Calculated properties

| crystal | symmetry | case | theory | surface energy σ [J/m2] |
|---|---|---|---|---|
| TiNbRu2(2 2 1) surface | Fm-3m, no. 225 | - | r2SCAN | 2.49 |
| Co3Ge3Si4(1 1 1) surface | Im-3m, no. 229 | spin polarization neglected | r2SCAN | 1.16 |